Relaxed structures from a DFT study of interstitial He at the perfect 60° dislocation in Si (Fd-3m)

They can include metastable forms and reference structures, such as a clean host or a free molecule. Learned potentials proposed many of the starting structures, and made any amorphous part.

The defect in the dipole's cell (HeSi576, charge -2), relaxed in r2SCAN:
577
Lattice="18.2425 -18.9558 -1.0481 21.6862 18.9558 0.6063 0 0 15.3992" pbc="T T T"
Si 23.832 -0.402 -0.182
Si 25.973 0.441 -0.193
Si 17.623 -2.765 -0.062
Si 19.843 -16.201 0.007
Si 22.119 -15.392 0.02
Si 20.051 -6.722 0.05
Si 22.263 -5.925 0.049
Si 15.473 -3.601 0.005
Si 22.107 -3.56 -0.033
Si 24.315 -2.74 -0.012
Si 15.51 -15.443 0.064
Si 15.656 -13.091 0.132
Si 22.288 -13.028 0.07
Si 17.859 -12.253 0.086
Si 24.556 -12.264 0.111
Si 17.898 -9.894 0.105
Si 24.601 -9.873 0.108
Si 20.108 -9.085 0.081
Si 13.497 -6.836 0.143
Si 26.847 -6.652 0.123
Si 15.639 -5.954 0.085
Si 29.102 -3.311 0.144
Si 11.285 -3.179 0.142
Si 13.545 -9.155 0.173
Si 26.854 -9.076 0.168
Si 29.097 -5.765 0.188
Si 11.344 -9.885 0.34
Si 31.541 -2.639 0.349
Si 10.879 -0.93 0.328
Si 32.248 -0.332 0.445
Si 9.118 -6.139 0.48
Si 38.802 -0.436 0.51
Si 34.523 0.386 0.514
Si 6.9 -6.775 0.602
Si 9.127 -3.852 0.587
Si 34.977 2.72 0.726
Si 4.962 -2.735 0.753
Si 30.812 3.84 0.894
Si 33.038 6.764 0.877
Si 5.416 -0.401 0.966
Si 7.692 0.317 1.034
Si 1.138 0.419 0.971
Si 30.82 6.127 0.999
Si 8.399 2.622 1.131
Si 28.593 9.873 1.139
Si 29.062 0.914 1.151
Si 28.655 3.163 1.336
Si 10.838 3.287 1.341
Si 10.843 5.74 1.296
Si 26.442 6.821 1.335
Si 13.087 9.049 1.316
Si 26.394 9.141 1.306
Si 24.282 13.076 1.347
Si 17.677 5.903 1.432
Si 24.301 5.935 1.395
Si 13.094 6.626 1.36
Si 19.889 6.702 1.431
Si 19.831 9.065 1.4
Si 15.338 9.85 1.373
Si 22.04 9.876 1.375
Si 15.384 12.243 1.371
Si 22.079 12.235 1.393
Si 17.651 13.009 1.411
Si 24.429 15.428 1.415
Si 15.623 2.718 1.495
Si 22.319 2.746 1.542
Si 17.832 3.539 1.515
Si 24.47 3.582 1.474
Si 17.823 15.374 1.462
Si 20.097 16.184 1.474
Si 13.971 -0.462 1.673
Si 20.545 -0.415 1.727
Si 16.112 0.382 1.662
Si 22.723 0.403 1.735
Si 27.198 -0.293 1.755
Si 18.78 -15.397 1.944
Si 18.755 -3.57 1.88
Si 25.55 -3.497 1.944
Si 14.368 -2.813 1.925
Si 20.94 -2.762 1.869
Si 16.55 -16.249 1.968
Si 18.949 -13.039 2
Si 21.183 -12.232 1.995
Si 21.23 -9.866 2.005
Si 16.802 -9.101 2.035
Si 23.465 -9.076 2.022
Si 16.738 -6.748 2.01
Si 23.426 -6.698 1.985
Si 18.922 -5.93 1.966
Si 25.659 -5.882 2.023
Si 12.353 -3.908 2.045
Si 27.793 -2.61 2.003
Si 14.592 -12.271 2.065
Si 14.618 -9.932 2.093
Si 27.978 -9.925 2.111
Si 30.229 -6.629 2.137
Si 12.43 -6.19 2.121
Si 32.513 -5.891 2.243
Si 10.238 -9.163 2.304
Si 32.639 -3.506 2.28
Si 34.979 -2.772 2.345
Si 31.186 0.705 2.266
Si 10.223 -6.862 2.365
Si 35.518 -0.447 2.435
Si 8.105 -2.945 2.547
Si 37.778 0.374 2.454
Si 5.849 -5.952 2.55
Si 5.914 -3.623 2.646
Si 33.98 3.602 2.668
Si 10.833 -0.898 2.774
Si 31.772 2.932 2.759
Si 34.071 5.935 2.772
Si 2.182 -0.394 2.896
Si 4.461 0.418 2.935
Si 8.554 -0.662 2.955
Si 4.962 2.749 2.992
Si 29.724 6.83 2.974
Si 29.697 9.134 3.034
Si 7.301 3.472 3.058
Si 7.427 5.86 3.092
Si 27.557 6.052 3.241
Si 9.711 6.598 3.197
Si 11.962 9.896 3.221
Si 25.302 9.943 3.224
Si 12.147 2.62 3.321
Si 14.285 5.867 3.306
Si 16.519 6.68 3.344
Si 23.193 6.727 3.318
Si 16.477 9.059 3.307
Si 23.132 9.082 3.293
Si 18.713 9.849 3.324
Si 18.76 12.215 3.333
Si 25.327 12.271 3.257
Si 20.995 13.025 3.329
Si 25.571 2.796 3.418
Si 14.395 3.485 3.384
Si 21.182 3.554 3.447
Si 27.658 3.726 3.368
Si 21.01 5.912 3.362
Si 21.169 15.383 3.387
Si 23.404 16.228 3.369
Si 12.683 0.3 3.499
Si 18.998 2.743 3.462
Si 17.223 -0.427 3.63
Si 19.388 0.396 3.623
Si 23.937 -0.39 3.684
Si 26.106 0.487 3.686
Si 15.483 -3.605 3.85
Si 22.112 -3.554 3.814
Si 17.631 -2.77 3.794
Si 24.328 -2.739 3.837
Si 19.845 -16.197 3.857
Si 15.494 -15.442 3.899
Si 22.117 -15.384 3.869
Si 22.288 -13.022 3.918
Si 17.858 -12.254 3.933
Si 20.109 -9.083 3.928
Si 20.053 -6.719 3.896
Si 15.639 -5.96 3.94
Si 22.266 -5.921 3.896
Si 11.208 -2.999 3.856
Si 15.65 -13.086 3.97
Si 24.555 -12.259 3.957
Si 17.898 -9.894 3.953
Si 24.601 -9.87 3.956
Si 26.854 -9.075 4.015
Si 13.509 -6.875 4.047
Si 26.844 -6.652 3.97
Si 29.092 -5.767 4.032
Si 29.088 -3.317 3.984
Si 13.548 -9.187 4.052
Si 11.341 -9.908 4.195
Si 31.509 -2.646 4.185
Si 32.077 -0.311 4.207
Si 9.127 -6.093 4.317
Si 34.422 0.398 4.322
Si 6.91 -6.748 4.443
Si 9.119 -3.793 4.411
Si 38.814 -0.443 4.364
Si 4.986 -2.737 4.62
Si 34.951 2.722 4.559
Si 33.028 6.738 4.734
Si 1.127 0.426 4.814
Si 30.82 3.783 4.768
Si 5.517 -0.413 4.857
Si 30.812 6.083 4.86
Si 7.862 0.295 4.972
Si 8.431 2.628 4.992
Si 28.596 9.899 4.982
Si 10.848 5.743 5.15
Si 26.428 6.864 5.129
Si 26.389 9.175 5.125
Si 10.853 3.294 5.199
Si 24.302 5.943 5.239
Si 13.097 6.628 5.21
Si 13.087 9.05 5.165
Si 15.339 9.847 5.224
Si 22.041 9.876 5.226
Si 15.386 12.236 5.221
Si 22.081 12.236 5.246
Si 24.288 13.071 5.209
Si 15.613 2.719 5.343
Si 28.732 2.987 5.322
Si 24.459 3.587 5.33
Si 17.674 5.9 5.284
Si 19.887 6.7 5.284
Si 19.831 9.064 5.252
Si 17.652 13.003 5.261
Si 17.826 15.365 5.308
Si 24.444 15.426 5.28
Si 20.096 16.18 5.32
Si 22.311 2.752 5.385
Si 17.829 3.533 5.366
Si 13.839 -0.506 5.495
Si 16.008 0.371 5.497
Si 20.558 -0.415 5.558
Si 22.724 0.409 5.552
Si 18.759 -3.573 5.732
Si 20.942 -2.763 5.717
Si 27.264 -0.319 5.684
Si 16.536 -16.244 5.809
Si 18.772 -15.401 5.791
Si 18.944 -13.042 5.85
Si 21.18 -12.235 5.846
Si 23.421 -6.703 5.835
Si 18.931 -5.931 5.817
Si 12.282 -3.739 5.809
Si 25.545 -3.508 5.795
Si 14.371 -2.815 5.762
Si 14.611 -12.283 5.921
Si 21.226 -9.869 5.855
Si 16.807 -9.099 5.885
Si 23.463 -9.081 5.872
Si 16.747 -6.744 5.861
Si 12.382 -6.065 5.937
Si 25.655 -5.891 5.875
Si 27.792 -2.643 5.86
Si 14.636 -9.956 5.953
Si 27.978 -9.921 5.96
Si 30.229 -6.625 5.983
Si 10.242 -9.144 6.143
Si 32.514 -5.886 6.086
Si 32.649 -3.499 6.108
Si 10.214 -6.84 6.204
Si 34.983 -2.767 6.185
Si 35.48 -0.435 6.243
Si 31.388 0.651 6.223
Si 37.759 0.378 6.282
Si 5.867 -5.948 6.406
Si 8.166 -2.945 6.421
Si 29.109 0.89 6.408
Si 5.958 -3.616 6.511
Si 34.024 3.612 6.532
Si 31.833 2.936 6.632
Si 34.089 5.941 6.627
Si 2.16 -0.39 6.725
Si 4.42 0.431 6.745
Si 4.961 2.755 6.834
Si 29.714 6.855 6.811
Si 8.754 -0.72 6.913
Si 7.301 3.487 6.899
Si 7.426 5.87 6.937
Si 29.7 9.155 6.873
Si 9.711 6.605 7.045
Si 27.583 3.901 7.128
Si 27.507 6.183 7.055
Si 23.138 9.084 7.144
Si 11.963 9.899 7.069
Si 25.32 9.918 7.085
Si 25.345 12.256 7.113
Si 12.149 2.589 7.18
Si 14.391 3.475 7.237
Si 14.281 5.86 7.158
Si 21.018 5.911 7.214
Si 16.515 6.677 7.195
Si 23.202 6.73 7.169
Si 16.474 9.055 7.158
Si 18.71 9.847 7.175
Si 18.756 12.213 7.185
Si 20.989 13.022 7.179
Si 21.159 15.38 7.236
Si 23.387 16.233 7.211
Si 19.001 2.743 7.312
Si 25.575 2.794 7.256
Si 21.187 3.551 7.301
Si 17.222 -0.422 7.445
Si 12.745 0.273 7.425
Si 23.837 -0.4 7.52
Si 19.4 0.396 7.453
Si 25.98 0.443 7.513
Si 17.624 -2.764 7.638
Si 19.843 -16.201 7.706
Si 22.118 -15.393 7.719
Si 20.051 -6.722 7.749
Si 22.263 -5.925 7.747
Si 15.473 -3.6 7.705
Si 22.105 -3.56 7.663
Si 24.312 -2.74 7.681
Si 15.512 -15.442 7.762
Si 15.657 -13.09 7.831
Si 22.287 -13.029 7.769
Si 17.86 -12.252 7.785
Si 24.555 -12.266 7.81
Si 17.899 -9.893 7.804
Si 24.6 -9.874 7.807
Si 20.108 -9.085 7.779
Si 13.497 -6.835 7.843
Si 26.844 -6.656 7.821
Si 15.64 -5.953 7.784
Si 29.096 -3.327 7.835
Si 11.285 -3.179 7.841
Si 13.546 -9.153 7.872
Si 26.853 -9.078 7.866
Si 29.094 -5.773 7.883
Si 11.345 -9.882 8.039
Si 31.554 -2.653 8.027
Si 10.879 -0.93 8.027
Si 32.251 -0.332 8.141
Si 9.118 -6.139 8.18
Si 38.801 -0.436 8.209
Si 34.525 0.387 8.212
Si 6.9 -6.776 8.302
Si 9.127 -3.852 8.286
Si 34.979 2.722 8.423
Si 4.962 -2.735 8.453
Si 30.809 3.852 8.59
Si 33.04 6.767 8.576
Si 5.416 -0.402 8.665
Si 7.692 0.317 8.734
Si 1.137 0.419 8.67
Si 30.82 6.137 8.695
Si 8.399 2.622 8.831
Si 28.594 9.873 8.839
Si 29.069 0.945 8.855
Si 28.648 3.185 9.036
Si 10.838 3.287 9.04
Si 10.843 5.74 8.995
Si 26.442 6.823 9.035
Si 13.086 9.05 9.014
Si 26.393 9.142 9.006
Si 24.282 13.075 9.047
Si 17.677 5.904 9.132
Si 24.301 5.936 9.095
Si 13.093 6.627 9.059
Si 19.889 6.703 9.131
Si 19.831 9.065 9.1
Si 15.338 9.851 9.073
Si 22.04 9.876 9.075
Si 15.382 12.243 9.071
Si 22.079 12.235 9.093
Si 17.65 13.009 9.111
Si 24.428 15.427 9.115
Si 15.623 2.719 9.195
Si 22.319 2.746 9.242
Si 17.832 3.539 9.214
Si 24.47 3.583 9.175
Si 17.819 15.374 9.161
Si 20.095 16.183 9.173
Si 13.971 -0.462 9.372
Si 20.545 -0.415 9.426
Si 16.112 0.382 9.362
Si 22.723 0.403 9.435
Si 27.215 -0.3 9.455
Si 18.779 -15.398 9.643
Si 18.756 -3.569 9.579
Si 25.528 -3.508 9.639
Si 14.369 -2.812 9.624
Si 20.941 -2.762 9.568
Si 16.55 -16.249 9.667
Si 18.948 -13.04 9.7
Si 21.181 -12.233 9.695
Si 21.227 -9.869 9.704
Si 16.804 -9.098 9.734
Si 23.463 -9.08 9.722
Si 16.74 -6.746 9.71
Si 23.421 -6.703 9.684
Si 18.924 -5.928 9.666
Si 25.654 -5.891 9.722
Si 12.354 -3.907 9.745
Si 27.763 -2.644 9.703
Si 14.599 -12.263 9.765
Si 14.621 -9.927 9.793
Si 27.976 -9.927 9.81
Si 30.226 -6.633 9.836
Si 12.43 -6.19 9.82
Si 32.511 -5.892 9.943
He 30.07 -1.478 9.939
Si 10.238 -9.163 10.003
Si 32.633 -3.507 9.981
Si 34.974 -2.772 10.046
Si 31.22 0.766 9.959
Si 10.223 -6.862 10.064
Si 35.517 -0.447 10.135
Si 8.105 -2.945 10.247
Si 37.777 0.373 10.153
Si 5.85 -5.953 10.25
Si 5.914 -3.624 10.346
Si 33.998 3.618 10.366
Si 10.833 -0.898 10.474
Si 31.789 2.975 10.459
Si 34.079 5.947 10.472
Si 2.181 -0.394 10.595
Si 4.461 0.418 10.634
Si 8.554 -0.662 10.655
Si 4.961 2.749 10.692
Si 29.724 6.831 10.675
Si 29.697 9.135 10.734
Si 7.301 3.471 10.758
Si 7.426 5.859 10.791
Si 27.556 6.056 10.943
Si 9.711 6.597 10.896
Si 11.962 9.894 10.92
Si 25.303 9.943 10.925
Si 12.147 2.62 11.021
Si 14.285 5.868 11.005
Si 16.519 6.681 11.044
Si 23.194 6.727 11.018
Si 16.477 9.06 11.008
Si 23.132 9.082 10.993
Si 18.713 9.85 11.024
Si 18.759 12.216 11.033
Si 25.328 12.27 10.957
Si 20.994 13.025 11.029
Si 25.572 2.794 11.117
Si 14.395 3.486 11.083
Si 21.182 3.554 11.147
Si 27.656 3.731 11.072
Si 21.01 5.912 11.062
Si 21.167 15.384 11.087
Si 23.403 16.228 11.069
Si 12.683 0.3 11.199
Si 18.998 2.743 11.161
Si 17.223 -0.427 11.329
Si 19.388 0.396 11.322
Si 23.938 -0.391 11.382
Si 26.11 0.484 11.379
Si 15.484 -3.605 11.55
Si 22.109 -3.555 11.515
Si 17.632 -2.77 11.494
Si 24.325 -2.741 11.54
Si 19.844 -16.197 11.557
Si 15.495 -15.442 11.6
Si 22.116 -15.385 11.569
Si 22.286 -13.024 11.618
Si 17.858 -12.254 11.633
Si 20.108 -9.084 11.628
Si 20.053 -6.72 11.596
Si 15.639 -5.96 11.64
Si 22.266 -5.922 11.596
Si 11.208 -2.999 11.555
Si 15.65 -13.086 11.67
Si 24.553 -12.263 11.657
Si 17.898 -9.894 11.653
Si 24.598 -9.874 11.655
Si 26.85 -9.082 11.716
Si 13.51 -6.875 11.747
Si 26.836 -6.662 11.672
Si 29.085 -5.791 11.739
Si 29.067 -3.359 11.701
Si 13.549 -9.186 11.752
Si 11.342 -9.907 11.895
Si 31.506 -2.658 11.904
Si 32.075 -0.303 11.901
Si 9.127 -6.093 12.017
Si 34.421 0.398 12.022
Si 6.91 -6.749 12.143
Si 9.119 -3.793 12.111
Si 38.812 -0.443 12.064
Si 4.987 -2.737 12.32
Si 34.952 2.723 12.259
Si 33.03 6.739 12.435
Si 1.126 0.426 12.514
Si 30.821 3.788 12.473
Si 5.517 -0.413 12.557
Si 30.812 6.087 12.563
Si 7.862 0.295 12.672
Si 8.431 2.628 12.692
Si 28.597 9.897 12.683
Si 10.848 5.743 12.85
Si 26.429 6.863 12.832
Si 26.39 9.175 12.827
Si 10.853 3.294 12.898
Si 24.302 5.942 12.938
Si 13.096 6.628 12.91
Si 13.087 9.051 12.865
Si 15.338 9.849 12.924
Si 22.041 9.876 12.926
Si 15.384 12.238 12.922
Si 22.081 12.237 12.945
Si 24.288 13.071 12.908
Si 15.613 2.719 13.042
Si 28.734 2.982 13.02
Si 24.458 3.586 13.028
Si 17.674 5.9 12.984
Si 19.887 6.7 12.984
Si 19.831 9.064 12.951
Si 17.651 13.004 12.961
Si 17.822 15.366 13.01
Si 24.444 15.426 12.979
Si 20.094 16.18 13.021
Si 22.31 2.751 13.085
Si 17.829 3.533 13.065
Si 13.839 -0.506 13.195
Si 16.008 0.371 13.197
Si 22.723 0.408 13.249
Si 20.557 -0.416 13.257
Si 18.76 -3.573 13.433
Si 20.943 -2.763 13.419
Si 27.262 -0.324 13.379
Si 16.536 -16.244 13.51
Si 18.772 -15.401 13.492
Si 21.179 -12.236 13.546
Si 23.419 -6.704 13.536
Si 18.931 -5.931 13.517
Si 12.282 -3.74 13.509
Si 25.54 -3.511 13.5
Si 14.371 -2.815 13.462
Si 18.944 -13.043 13.55
Si 14.611 -12.284 13.621
Si 21.226 -9.87 13.555
Si 16.807 -9.099 13.585
Si 23.462 -9.083 13.572
Si 16.747 -6.745 13.561
Si 12.382 -6.065 13.637
Si 25.653 -5.893 13.576
Si 27.786 -2.648 13.568
Si 14.636 -9.956 13.653
Si 27.978 -9.922 13.661
Si 30.23 -6.63 13.69
Si 10.241 -9.145 13.844
Si 32.513 -5.882 13.789
Si 32.645 -3.492 13.827
Si 10.214 -6.841 13.904
Si 34.982 -2.766 13.888
Si 35.479 -0.434 13.944
Si 31.389 0.65 13.923
Si 37.759 0.378 13.983
Si 5.867 -5.948 14.106
Si 8.166 -2.945 14.121
Si 29.109 0.88 14.103
Si 5.958 -3.616 14.21
Si 34.025 3.611 14.232
Si 31.834 2.933 14.334
Si 34.089 5.941 14.328
Si 2.161 -0.39 14.425
Si 4.421 0.431 14.444
Si 4.961 2.755 14.534
Si 29.715 6.852 14.515
Si 8.754 -0.72 14.613
Si 7.301 3.487 14.599
Si 7.426 5.87 14.637
Si 29.7 9.153 14.575
Si 9.711 6.604 14.746
Si 27.588 3.892 14.831
Si 27.509 6.175 14.757
Si 23.138 9.084 14.844
Si 11.964 9.896 14.773
Si 25.32 9.918 14.785
Si 25.345 12.256 14.813
Si 12.149 2.589 14.88
Si 14.391 3.475 14.937
Si 14.281 5.86 14.858
Si 21.018 5.91 14.913
Si 16.515 6.676 14.895
Si 23.202 6.729 14.868
Si 16.474 9.055 14.858
Si 18.71 9.847 14.874
Si 18.756 12.213 14.884
Si 20.989 13.022 14.879
Si 21.159 15.38 14.935
Si 23.388 16.233 14.911
Si 19.001 2.742 15.011
Si 25.574 2.793 14.954
Si 21.186 3.55 15
Si 17.222 -0.423 15.145
Si 12.746 0.273 15.125
Si 19.4 0.395 15.153
